First-principles data

Bi2O2S [Pnnm] / r2SCAN+D4 / minimum energy spacing between the highest and second-highest valence bands near the band edge: 0.00 eV / mh* along the lightest direction: 0.48 m0 / highest hole effective mass in any crystal direction: 26.27 m0 / vertical energy spacing from the valence band edge to the next band below: 0.04 eV
Ga4GeSiS4 [R3m] / r2SCAN+D4 / minimum energy spacing between the highest and second-highest valence bands near the band edge: 0.00 eV / mh* along the lightest direction: 0.27 m0 / vertical energy spacing from the valence band edge to the next band below: 0.00 eV / mean valence-band hole mass parallel to the layers: 0.27 m0
LuHS [P6̄m2, hexagonal] / r2SCAN+D4 / minimum energy spacing between the highest and second-highest valence bands near the band edge: 1.56 eV / mh* along the lightest direction: 0.17 m0 / highest hole effective mass in any crystal direction: 0.98 m0 / vertical energy spacing from the valence band edge to the next band below: 1.64 eV
BiYS₂I₂ [Pmm2, orthorhombic] / r2SCAN+D4 / minimum energy spacing between the highest and second-highest valence bands near the band edge: 0.42 eV / mh* along the lightest direction: 0.54 m0 / highest hole effective mass in any crystal direction: 1.93 m0 / vertical energy spacing from the valence band edge to the next band below: 0.75 eV / mean in-plane effective mass of electrons me*: 0.20 m0
CrInO₃ [R3̄, rhombohedral] / r2SCAN+U+rVV10 / minimum energy spacing between the highest and second-highest valence bands near the band edge: 0.13 eV / mh* along the lightest direction: 2.10 m0 / highest hole effective mass in any crystal direction: 3.11 m0 / vertical energy spacing from the valence band edge to the next band below: 0.37 eV
PtGeTe [Pca21] / r2SCAN+D4 / minimum energy spacing between the highest and second-highest valence bands near the band edge: 0.43 eV / mh* along the lightest direction: 0.18 m0 / highest hole effective mass in any crystal direction: 0.46 m0 / vertical energy spacing from the valence band edge to the next band below: 0.72 eV / n-type Fermi surface complexity factor Nv*K*: 1.9
ordered In₀.₂₅Ga₀.₇₅Se [Pm, monoclinic] / r2SCAN+rVV10 / minimum energy spacing between the highest and second-highest valence bands near the band edge: 1.08 eV
CrIn₃O₆ [R3, rhombohedral] / r2SCAN+U / minimum energy spacing between the highest and second-highest valence bands near the band edge: 0.07 eV / mh* along the lightest direction: 3.99 m0 / highest hole effective mass in any crystal direction: 24.73 m0 / vertical energy spacing from the valence band edge to the next band below: 0.27 eV / magnitude of the exchange splitting of the conduction band edge: 0.07 eV / energy separation between the VBM and the opposite-spin valence band edge: 0.98 eV
BiBr₃ [P2₁/c, monoclinic] / r2SCAN+D4 / minimum energy spacing between the highest and second-highest valence bands near the band edge: 0.00 eV / mh* along the lightest direction: 2.45 m0 / highest hole effective mass in any crystal direction: 12.11 m0 / vertical energy spacing from the valence band edge to the next band below: 0.10 eV / mean valence-band hole mass parallel to the layers: 3.39 m0
SbI3 [P63/mmc] / r2SCAN+D4 / minimum energy spacing between the highest and second-highest valence bands near the band edge: 0.01 eV / mh* along the lightest direction: 0.28 m0 / highest hole effective mass in any crystal direction: 5.96 m0 / vertical energy spacing from the valence band edge to the next band below: 0.15 eV / limited electron density-of-states effective mass: 4.05 m0
SbOI [P4/nmm, tetragonal] / r2SCAN+D4 / minimum energy spacing between the highest and second-highest valence bands near the band edge: 0.00 eV / mh* along the lightest direction: 0.57 m0 / highest hole effective mass in any crystal direction: 6.95 m0 / vertical energy spacing from the valence band edge to the next band below: 0.29 eV / mean valence-band hole mass parallel to the layers: 0.57 m0
Ge3Te2Se [P3m1] / r2SCAN+D4 / minimum energy spacing between the highest and second-highest valence bands near the band edge: 0.18 eV / mh* along the lightest direction: 0.43 m0 / highest hole effective mass in any crystal direction: 17.71 m0 / vertical energy spacing from the valence band edge to the next band below: 0.30 eV / n-type Fermi surface complexity factor Nv*K*: 8.8
BiHgO2Br [P21/m] / r2SCAN+D4 / minimum energy spacing between the highest and second-highest valence bands near the band edge: 0.37 eV / mh* along the lightest direction: 1.37 m0 / highest hole effective mass in any crystal direction: 5.80 m0 / vertical energy spacing from the valence band edge to the next band below: 0.52 eV / mean valence-band hole mass parallel to the layers: 2.13 m0
GaTeCl [Pnnm] / r2SCAN+D4 / minimum energy spacing between the highest and second-highest valence bands near the band edge: 0.00 eV / mh* along the lightest direction: 0.21 m0 / highest hole effective mass in any crystal direction: 3.02 m0 / vertical energy spacing from the valence band edge to the next band below: 0.15 eV / in-plane hole effective mass anisotropy (max/min): 4.5 / smallest effective mass of holes parallel to the layers: 0.21 m0
IrTe₆I₃ [R3̄c, rhombohedral] / r2SCAN+D4 / minimum energy spacing between the highest and second-highest valence bands near the band edge: 0.00 eV / mh* along the lightest direction: 0.25 m0 / highest hole effective mass in any crystal direction: 0.93 m0 / vertical energy spacing from the valence band edge to the next band below: 0.37 eV / magnitude of the exchange splitting of the conduction band edge: 0.00 eV / heavier-carrier mean m*: 0.48 m0
rhombohedral CrLaO₃ / r2SCAN+U+rVV10 / minimum energy spacing between the highest and second-highest valence bands near the band edge: 0.04 eV / mh* along the lightest direction: 3.68 m0 / highest hole effective mass in any crystal direction: 4.60 m0 / vertical energy spacing from the valence band edge to the next band below: 0.12 eV